Relaxed structures from a DFT study of interstitial Ti in Ga3AlAs4 (P-43m)

They can include metastable forms and reference structures, such as a clean host or a free molecule. Learned potentials proposed many of the starting structures, and made any amorphous part.

A periodic cell (Al6As24Ga18Ti, charge +1, net moment 3 μB), relaxed in HSE06:
49
Lattice="-5.6712 -5.6712 5.6712 -5.6712 5.6712 5.6712 -5.6712 0 -11.3425" pbc="T T T"
As -7.089 1.423 -7.089
Ga -8.616 -2.736 -5.784
Al -5.681 0.021 -5.663
Ga -8.514 2.843 -5.68
As -9.94 -4.266 -4.261
As -7.085 -1.404 -4.26
As -9.925 1.422 -4.258
As -12.749 4.255 -4.252
Ga -11.358 -2.845 -2.854
Ga -8.497 0.017 -2.851
Ga -2.806 0.023 -2.858
Ga -11.358 2.815 -2.844
Ga -5.554 -2.734 -2.734
As -9.862 -1.478 -1.485
As -4.181 -1.351 -1.356
As -12.762 1.393 -1.412
As -7.083 1.422 -1.426
As -9.986 4.19 -1.352
Al -11.245 -0.095 -0.101
Ga -8.492 -2.85 0.004
Al -5.684 0.021 0.014
Ga -8.488 2.817 0.015
As -9.925 -4.25 1.415
As -12.744 -1.408 1.401
As -7.096 -1.412 1.408
Ti -12.784 1.444 1.444
As -9.928 1.393 1.409
As -4.253 1.427 1.412
As -7.08 4.248 1.414
Ga -5.693 -2.852 2.806
Ga -11.331 -2.827 2.838
Ga -8.515 -0.02 2.848
Ga -2.819 0.023 2.812
Ga -5.673 2.828 2.835
Ga -14.278 -0.112 2.936
As -4.32 -1.351 4.185
As -7.097 1.416 4.245
As -7.076 -4.254 4.258
As -9.922 -1.427 4.258
As -12.743 1.405 4.265
As -4.26 4.243 4.251
Ga -8.501 -2.84 5.666
Al -11.326 -0.018 5.67
Al -5.696 0.021 5.685
Ga -8.484 2.815 5.695
Al -5.665 5.654 5.657
As -7.093 -1.417 7.085
As -9.925 1.407 7.088
Ga -8.525 -0.022 8.509

A periodic cell (Al6As24Ga18Ti, net moment 2 μB), relaxed in HSE06:
49
Lattice="-5.6712 -5.6712 5.6712 -5.6712 5.6712 5.6712 -5.6712 0 -11.3425" pbc="T T T"
Ga -8.487 0.021 -8.523
As -7.082 1.436 -7.098
Ga -8.571 -2.716 -5.743
Al -11.35 0.018 -5.654
Al -5.669 0.044 -5.673
Ga -8.506 2.848 -5.673
As -9.94 -4.295 -4.255
As -7.083 -1.314 -4.263
As -9.932 1.436 -4.253
Ga -11.343 -2.843 -2.869
Ga -2.819 0.018 -2.862
Ga -5.6 -2.714 -2.775
Ga -8.508 0.035 -2.842
Ga -11.376 2.82 -2.836
As -9.861 -1.473 -1.485
As -4.201 -1.367 -1.371
As -12.759 1.374 -1.413
As -7.09 1.433 -1.416
As -9.991 4.193 -1.35
Al -11.243 -0.09 -0.103
Ga -8.473 -2.846 -0.006
Al -5.687 0.018 0.005
Ga -8.502 2.82 0.03
As -9.915 -4.234 1.41
As -12.745 -1.383 1.402
As -7.076 -1.423 1.414
As -9.928 1.373 1.406
As -4.256 1.42 1.413
Ti -12.785 1.459 1.443
As -7.08 4.243 1.42
Ga -5.68 -2.865 2.817
Ga -11.341 -2.822 2.832
Ga -8.513 -0.025 2.839
Ga -5.676 2.818 2.839
Ga -14.282 -0.111 2.943
As -4.301 -1.367 4.202
As -7.08 -4.263 4.259
As -9.92 -1.435 4.256
As -12.748 1.379 4.266
As -7.093 1.406 4.251
As -4.26 4.236 4.251
Ga -8.5 -2.85 5.666
Al -11.334 -0.028 5.665
Ga -8.499 2.801 5.685
Al -5.665 5.646 5.663
As -7.088 -1.422 7.074
As -9.929 1.395 7.087
As -7.094 4.244 7.08
Ga -8.516 -0.028 8.509

A periodic cell (Al6As24Ga18Ti, charge -1, net moment 1 μB), relaxed in HSE06:
49
Lattice="-5.6712 -5.6712 5.6712 -5.6712 5.6712 5.6712 -5.6712 0 -11.3425" pbc="T T T"
As -7.083 1.432 -7.101
Ga -8.577 -2.727 -5.738
Al -5.663 0.04 -5.681
Ga -8.509 2.837 -5.676
As -9.958 -4.273 -4.265
As -7.076 -1.33 -4.271
As -9.94 1.432 -4.256
Ga -11.344 -2.841 -2.865
Ga -8.498 0.039 -2.853
Ga -2.816 0.013 -2.863
Ga -5.607 -2.725 -2.767
Ga -14.184 -0.023 -2.828
Ga -11.378 2.815 -2.834
As -9.859 -1.464 -1.488
As -4.202 -1.367 -1.374
As -12.757 1.374 -1.402
As -7.087 1.43 -1.412
As -9.977 4.194 -1.365
Al -11.252 -0.097 -0.092
Ga -8.481 -2.843 -0.004
Al -5.685 0.013 0.007
Ga -8.505 2.815 0.03
As -9.913 -4.242 1.411
As -12.721 -1.425 1.376
As -7.083 -1.412 1.416
As -9.938 1.376 1.405
As -4.254 1.421 1.41
As -7.076 4.244 1.421
Ti -12.802 1.439 1.463
Ga -5.682 -2.853 2.814
Ga -11.337 -2.832 2.833
Ga -8.519 -0.02 2.838
Ga -2.815 0.017 2.817
Ga -5.674 2.824 2.842
Ga -14.256 -0.109 2.922
As -4.301 -1.364 4.206
As -7.08 -4.264 4.253
As -9.928 -1.426 4.259
As -12.74 1.401 4.29
As -7.097 1.407 4.252
As -4.258 4.243 4.254
Ga -8.499 -2.84 5.661
Al -11.336 -0.019 5.671
Al -5.686 0.013 5.685
Ga -8.501 2.809 5.69
Al -5.666 5.655 5.664
As -7.092 -1.416 7.078
As -9.927 1.397 7.094
As -7.091 4.251 7.078

A periodic cell (Al6As24Ga18Ti, charge -2), relaxed in HSE06:
49
Lattice="-5.6712 -5.6712 5.6712 -5.6712 5.6712 5.6712 -5.6712 0 -11.3425" pbc="T T T"
Ga -8.484 0.005 -8.516
As -7.094 1.43 -7.089
As -9.922 4.247 -7.089
Ga -8.574 -2.79 -5.728
Al -11.347 -0.002 -5.651
Al -5.678 0.022 -5.672
Ga -8.495 2.849 -5.659
As -7.077 -1.338 -4.261
As -9.931 1.432 -4.264
As -10.015 -4.281 -4.248
Ga -11.361 -2.845 -2.858
Ga -8.49 0.024 -2.856
Ga -2.837 0 -2.87
Ga -14.169 -0.002 -2.818
Ga -11.344 2.827 -2.843
Ga -5.62 -2.79 -2.749
As -9.873 -1.469 -1.488
As -4.211 -1.397 -1.379
As -12.692 1.363 -1.443
As -7.077 1.432 -1.413
As -9.946 4.227 -1.389
As -7.099 -4.275 -1.307
Al -11.245 -0.059 -0.105
Ga -8.511 -2.843 0.011
Al -5.691 -0.004 -0.001
Ga -8.493 2.826 0.009
As -9.912 1.356 1.333
As -9.934 -4.245 1.42
As -12.708 -1.398 1.368
As -7.095 -1.41 1.423
As -4.26 1.405 1.411
As -7.068 4.243 1.426
Ti -12.792 1.491 1.468
Ga -11.356 -2.824 2.823
Ga -5.689 -2.848 2.813
Ga -8.53 0.008 2.822
Ga -5.67 2.821 2.848
Ga -14.243 -0.028 2.913
As -7.098 -4.269 4.236
As -4.288 -1.393 4.22
As -9.932 -1.417 4.251
As -7.093 1.4 4.264
Ga -8.51 -2.842 5.655
Al -11.332 -0.009 5.682
Ga -8.491 2.815 5.702
As -7.107 -1.418 7.077
As -9.919 1.399 7.102
As -7.078 4.258 7.074
Al -11.342 -0.003 11.322

A periodic cell (Al6As24Ga18Ti, charge +4), relaxed in DD-RSH-CAM with forces of up to 0.13 eV/Å left:
49
Lattice="-5.6712 -5.6712 5.6712 -5.6712 5.6712 5.6712 -5.6712 0 -11.3425" pbc="T T T"
As -7.091 -1.4 -9.915
As -7.152 1.381 -7.061
Ga -8.512 -2.844 -5.857
Al -5.605 0.075 -5.738
Ga -8.544 2.851 -5.681
As -7.091 -1.422 -4.256
As -9.963 1.432 -4.288
As -9.921 -4.252 -4.243
As -4.277 1.38 -4.199
Ga -11.354 2.849 -2.865
Ga -11.536 -2.839 -2.836
Ti -8.501 -2.826 -2.842
Ga -2.798 -0.012 -2.813
Ga -8.507 0.183 -2.836
As -12.735 1.379 -1.474
As -7.094 -4.25 -1.425
As -9.919 -1.428 -1.417
As -4.219 -1.395 -1.38
As -7.049 1.432 -1.384
As -9.954 4.208 -1.387
Al -5.657 -0.004 0.01
Ga -8.469 2.851 0.008
Al -11.404 0.072 0.063
Ga -8.502 -2.843 0.182
As -12.729 -1.464 1.386
As -7.051 -1.395 1.442
As -9.86 1.381 1.39
As -4.273 1.423 1.412
As -7.085 4.269 1.417
Ga -5.671 -2.862 2.834
Ga -14.177 -0.17 2.835
Ga -2.869 -0.004 2.799
Ga -11.147 2.834 2.834
Ga -5.671 2.834 2.833
Ga -11.329 -2.822 2.864
Ga -8.471 -0.004 2.871
As -9.92 -1.402 4.243
As -4.291 -1.396 4.227
As -7.091 -4.227 4.265
As -7.066 1.423 4.257
Al -5.754 5.608 5.594
Ga -8.539 -2.849 5.672
Al -11.256 -0.063 5.747
Al -5.684 -0.004 5.66
Ga -8.472 2.822 5.668
As -7.121 -1.395 7.049
As -9.919 1.445 7.077
Ga -8.542 -0.012 8.481
As -9.927 -1.403 9.922

A periodic cell (Al6As24Ga18Ti, charge +3, net moment 1 μB), relaxed in DD-RSH-CAM with forces of up to 0.11 eV/Å left:
49
Lattice="-5.6712 -5.6712 5.6712 -5.6712 5.6712 5.6712 -5.6712 0 -11.3425" pbc="T T T"
As -7.082 1.413 -7.08
Ga -8.654 -2.681 -5.865
Ga -8.53 2.841 -5.702
Al -11.318 5.645 -5.688
Al -5.689 0.025 -5.646
As -9.861 -4.26 -4.267
As -7.09 -1.469 -4.252
As -12.749 -1.413 -4.253
As -9.923 1.414 -4.267
As -4.253 1.408 -4.253
As -12.729 4.264 -4.241
Ga -8.501 0.021 -2.854
Ga -11.357 2.805 -2.851
Ga -11.358 -2.847 -2.848
Ga -2.779 0.036 -2.85
Ga -5.477 -2.675 -2.691
As -9.845 -1.49 -1.5
As -12.786 1.394 -1.37
As -7.082 1.414 -1.436
As -4.142 -1.3 -1.302
As -10.032 4.159 -1.309
Al -11.242 -0.137 -0.12
Ga -8.497 -2.854 0.006
Al -5.693 0.039 0.03
Ga -8.483 2.808 0.012
As -12.749 -1.395 1.407
As -7.108 -1.406 1.392
As -9.986 1.398 1.422
As -4.255 1.437 1.41
As -7.09 4.258 1.399
Ti -12.806 1.46 1.463
Ga -5.707 -2.859 2.794
Ga -2.814 0.038 2.794
Ga -5.68 2.832 2.82
Ga -11.308 -2.829 2.856
Ga -8.523 -0.039 2.858
Ga -14.296 -0.202 2.97
As -4.368 -1.301 4.141
As -12.728 1.413 4.196
As -7.107 1.422 4.225
As -4.271 4.237 4.247
As -7.054 -4.248 4.282
As -9.917 -1.434 4.271
Ga -8.492 -2.842 5.677
Al -11.315 -0.028 5.663
Al -5.718 0.039 5.681
Ga -8.463 2.81 5.702
As -9.928 1.412 7.079
Ga -8.547 -0.043 8.499

A periodic cell (Al6As24Ga18Ti, charge +2, net moment 2 μB), relaxed in DD-RSH-CAM with forces of up to 0.13 eV/Å left:
49
Lattice="-5.6712 -5.6712 5.6712 -5.6712 5.6712 5.6712 -5.6712 0 -11.3425" pbc="T T T"
As -7.07 -1.407 -9.92
As -7.083 1.42 -7.086
Ga -8.62 -2.689 -5.824
Ga -8.518 2.844 -5.693
Al -11.32 5.653 -5.679
Al -5.689 0.035 -5.648
As -9.883 -4.273 -4.25
As -7.095 -1.414 -4.253
As -9.926 1.423 -4.265
Ga -11.355 -2.848 -2.86
Ga -8.506 0.033 -2.844
Ga -2.793 0.031 -2.849
Ga -11.37 2.806 -2.85
Ga -5.514 -2.685 -2.737
As -9.853 -1.489 -1.494
As -12.779 1.387 -1.397
As -7.078 1.423 -1.427
As -4.164 -1.324 -1.326
As -10.035 4.154 -1.304
Al -11.236 -0.114 -0.114
Ga -8.483 -2.855 -0.003
Al -5.686 0.032 0.023
Ga -8.479 2.811 0.023
As -9.919 -4.252 1.413
As -12.754 -1.396 1.412
As -7.093 -1.414 1.398
As -9.943 1.391 1.417
As -4.256 1.432 1.411
As -7.081 4.263 1.405
Ti -12.793 1.437 1.45
Ga -5.697 -2.862 2.8
Ga -11.317 -2.826 2.844
Ga -2.821 0.031 2.805
Ga -5.677 2.833 2.826
Ga -8.511 -0.036 2.852
Ga -14.315 -0.198 2.975
As -4.352 -1.324 4.165
As -12.748 1.397 4.206
As -7.101 1.42 4.234
As -7.06 -4.254 4.276
As -9.917 -1.43 4.265
As -4.269 4.242 4.252
Ga -8.495 -2.843 5.673
Al -11.324 -0.019 5.653
Al -5.708 0.037 5.681
Ga -8.474 2.812 5.698
As -7.082 -1.413 7.082
As -9.929 1.404 7.077
Ga -8.539 -0.038 8.499

A periodic cell (Al6As24Ga18Ti, charge +1, net moment 3 μB), relaxed in DD-RSH-CAM:
49
Lattice="-5.6712 -5.6712 5.6712 -5.6712 5.6712 5.6712 -5.6712 0 -11.3425" pbc="T T T"
As -7.086 1.422 -7.085
Ga -8.62 -2.732 -5.789
Al -5.684 0.02 -5.659
Ga -8.513 2.844 -5.678
As -9.933 -4.27 -4.265
As -7.082 -1.411 -4.262
As -9.927 1.419 -4.26
As -12.745 4.259 -4.253
Ga -11.357 -2.848 -2.857
Ga -8.494 0.015 -2.854
Ga -2.804 0.026 -2.858
Ga -11.361 2.813 -2.843
Ga -5.55 -2.729 -2.73
As -9.861 -1.48 -1.487
As -12.762 1.391 -1.405
As -7.082 1.419 -1.424
As -4.178 -1.342 -1.348
As -9.995 4.186 -1.343
Al -11.243 -0.098 -0.103
Ga -8.489 -2.854 0.001
Al -5.685 0.023 0.015
Ga -8.488 2.815 0.017
As -9.928 -4.252 1.412
As -12.743 -1.402 1.4
As -7.095 -1.409 1.404
Ti -12.781 1.44 1.44
As -9.934 1.392 1.409
As -4.256 1.427 1.409
As -7.078 4.252 1.411
Ga -5.695 -2.852 2.804
Ga -11.333 -2.826 2.837
Ga -8.517 -0.02 2.847
Ga -2.819 0.025 2.811
Ga -5.674 2.83 2.835
Ga -14.282 -0.118 2.94
As -4.329 -1.342 4.182
As -7.096 1.414 4.247
As -7.071 -4.256 4.263
As -9.926 -1.424 4.26
As -12.739 1.401 4.258
As -4.262 4.245 4.254
Ga -8.501 -2.839 5.666
Al -11.328 -0.017 5.668
Al -5.697 0.023 5.686
Ga -8.482 2.815 5.697
Al -5.662 5.655 5.659
As -7.09 -1.414 7.084
As -9.928 1.404 7.085
Ga -8.525 -0.021 8.51

A periodic cell (Al6As24Ga18Ti, net moment 2 μB), relaxed in DD-RSH-CAM:
49
Lattice="-5.6712 -5.6712 5.6712 -5.6712 5.6712 5.6712 -5.6712 0 -11.3425" pbc="T T T"
Ga -8.486 0.025 -8.525
As -7.079 1.433 -7.092
Ga -8.586 -2.712 -5.759
Al -11.353 0.022 -5.654
Al -5.674 0.037 -5.667
Ga -8.507 2.85 -5.673
Al -11.331 5.649 -5.678
As -9.931 -4.292 -4.259
As -7.081 -1.341 -4.265
As -9.932 1.432 -4.254
Ga -11.345 -2.845 -2.87
Ga -2.816 0.023 -2.862
Ga -5.584 -2.709 -2.761
Ga -8.504 0.028 -2.846
Ga -11.377 2.819 -2.838
As -9.859 -1.476 -1.486
As -4.192 -1.355 -1.357
As -12.759 1.376 -1.405
As -7.089 1.429 -1.417
As -10 4.189 -1.341
Al -11.241 -0.097 -0.106
Ga -8.472 -2.849 -0.006
Al -5.688 0.023 0.006
Ga -8.5 2.819 0.031
As -9.921 -4.238 1.407
As -12.744 -1.38 1.401
As -7.077 -1.418 1.41
As -9.936 1.375 1.406
As -4.259 1.421 1.411
Ti -12.78 1.451 1.438
As -7.077 4.248 1.416
Ga -5.685 -2.868 2.813
Ga -11.341 -2.821 2.833
Ga -8.516 -0.024 2.84
Ga -5.678 2.818 2.837
Ga -14.286 -0.12 2.947
As -4.315 -1.354 4.192
As -7.076 -4.265 4.265
As -9.922 -1.433 4.26
As -12.744 1.382 4.256
As -7.092 1.405 4.251
As -4.264 4.238 4.253
Ga -8.499 -2.85 5.667
Al -11.335 -0.025 5.66
Ga -8.495 2.799 5.69
As -7.085 -1.417 7.074
As -9.933 1.393 7.084
As -7.088 4.25 7.078
Ga -8.518 -0.026 8.511

A periodic cell (Al6As24Ga18Ti, charge -1, net moment 1 μB), relaxed in DD-RSH-CAM:
49
Lattice="-5.6712 -5.6712 5.6712 -5.6712 5.6712 5.6712 -5.6712 0 -11.3425" pbc="T T T"
As -7.081 1.429 -7.094
Ga -8.592 -2.72 -5.756
Al -5.669 0.035 -5.674
Ga -8.509 2.84 -5.674
Al -11.333 5.654 -5.678
As -9.944 -4.277 -4.268
As -7.075 -1.355 -4.271
As -9.939 1.428 -4.259
Ga -11.343 -2.847 -2.866
Ga -8.495 0.034 -2.856
Ga -2.813 0.017 -2.862
Ga -5.588 -2.717 -2.754
Ga -11.378 2.812 -2.834
As -9.855 -1.47 -1.491
As -4.191 -1.352 -1.358
As -12.76 1.376 -1.396
As -7.085 1.427 -1.412
As -9.99 4.186 -1.352
Al -11.244 -0.099 -0.1
Ga -8.479 -2.851 -0.006
Al -5.686 0.018 0.01
Ga -8.504 2.812 0.031
As -9.92 -4.244 1.41
As -12.725 -1.409 1.381
As -7.085 -1.41 1.409
As -9.944 1.377 1.407
As -4.258 1.422 1.409
As -7.076 4.248 1.415
Ti -12.794 1.437 1.455
Ga -5.688 -2.855 2.81
Ga -11.339 -2.828 2.834
Ga -8.52 -0.021 2.839
Ga -2.815 0.021 2.815
Ga -5.675 2.827 2.84
Ga -14.268 -0.118 2.933
As -4.317 -1.35 4.195
As -7.076 -4.264 4.261
As -9.93 -1.425 4.261
As -12.735 1.397 4.273
As -7.096 1.407 4.25
As -4.26 4.244 4.257
Ga -8.498 -2.839 5.664
Al -11.335 -0.019 5.668
Al -5.69 0.018 5.685
Ga -8.495 2.808 5.694
As -7.086 -1.414 7.079
As -9.93 1.395 7.09
As -7.085 4.255 7.08
Ga -8.515 -0.024 8.515

A periodic cell (Al6As24Ga18Ti, charge -2), relaxed in DD-RSH-CAM:
49
Lattice="-5.6712 -5.6712 5.6712 -5.6712 5.6712 5.6712 -5.6712 0 -11.3425" pbc="T T T"
Ga -8.482 0.008 -8.518
As -7.093 1.43 -7.082
As -9.924 4.249 -7.087
Ga -8.583 -2.786 -5.738
Al -11.35 0 -5.651
Al -5.68 0.021 -5.67
Ga -8.496 2.853 -5.655
As -10 -4.285 -4.253
As -7.072 -1.356 -4.267
As -9.932 1.427 -4.266
As -4.269 1.426 -4.253
As -12.743 4.261 -4.268
Ga -11.357 -2.852 -2.859
Ga -8.486 0.02 -2.86
Ga -2.835 0.003 -2.871
Ga -14.17 -0.001 -2.816
Ga -11.346 2.822 -2.841
Ga -5.61 -2.786 -2.742
As -9.871 -1.472 -1.491
As -4.207 -1.386 -1.37
As -12.697 1.367 -1.43
As -7.075 1.429 -1.413
As -9.957 4.22 -1.377
As -7.093 -4.281 -1.324
Al -11.239 -0.058 -0.111
Ga -8.509 -2.85 0.006
Al -5.693 -0.003 0.002
Ga -8.494 2.822 0.013
As -9.924 1.361 1.339
As -12.711 -1.381 1.371
As -7.097 -1.409 1.418
As -4.262 1.404 1.408
As -7.066 4.247 1.421
Ti -12.786 1.482 1.461
Ga -11.359 -2.819 2.823
Ga -5.692 -2.849 2.81
Ga -8.531 0.009 2.823
Ga -5.671 2.822 2.847
Ga -14.254 -0.035 2.923
As -7.095 -4.27 4.241
As -4.297 -1.382 4.214
As -9.932 -1.415 4.253
As -7.09 1.399 4.265
Ga -8.509 -2.841 5.657
Al -11.33 -0.011 5.679
Ga -8.488 2.816 5.704
As -7.103 -1.416 7.079
As -9.922 1.397 7.098
Al -11.34 -0.004 11.32

A periodic cell (Al6As24Ga18Ti, charge -2, net moment 2 μB), relaxed in DD-RSH-CAM:
49
Lattice="-5.6712 -5.6712 5.6712 -5.6712 5.6712 5.6712 -5.6712 0 -11.3425" pbc="T T T"
As -7.078 1.423 -7.088
Ga -8.609 -2.729 -5.78
Al -5.676 0.02 -5.672
Ga -8.506 2.837 -5.671
As -9.934 -4.284 -4.278
As -7.074 -1.384 -4.274
As -9.931 1.419 -4.257
As -12.737 4.255 -4.254
Ga -11.343 -2.861 -2.873
Ga -8.492 0.017 -2.856
Ga -2.805 0.029 -2.858
Ga -11.371 2.791 -2.825
Ga -5.674 2.835 -2.838
Ga -5.562 -2.731 -2.733
As -9.865 -1.49 -1.492
As -12.766 1.374 -1.391
As -7.09 1.419 -1.413
As -4.195 -1.314 -1.344
As -9.991 4.165 -1.341
Al -11.235 -0.092 -0.109
Ga -8.485 -2.872 -0.018
Al -5.686 0.029 0.029
Ga -8.503 2.796 0.039
As -9.933 -4.251 1.405
As -12.732 -1.399 1.391
As -7.093 -1.419 1.397
Ti -12.782 1.434 1.447
As -9.945 1.371 1.416
As -4.257 1.438 1.412
As -7.079 4.262 1.409
Ga -5.68 -2.825 2.812
Ga -8.512 -0.032 2.844
Ga -2.813 0.027 2.799
Ga -5.682 2.845 2.84
Ga -14.288 -0.108 2.947
As -4.32 -1.312 4.19
As -7.065 -4.25 4.255
As -9.928 -1.428 4.259
As -12.728 1.383 4.26
As -7.108 1.418 4.253
As -4.265 4.242 4.258
Ga -8.498 -2.824 5.663
Al -11.318 -0.024 5.673
Al -5.702 0.029 5.679
Ga -8.497 2.843 5.692
Al -5.669 5.647 5.65
As -7.085 -1.407 7.079
As -9.927 1.406 7.087
Ga -8.523 -0.029 8.512
